DFT results

Crystal; Space group; System; Functional; Remark; avg. Fermi velocity vF [10⁵ m/s]
ordered Ba₀.₅Sr₀.₅F; No. 166; biaxial ε∥ = +1.5%, (0001) plane; r²SCAN; doubtful; 2.740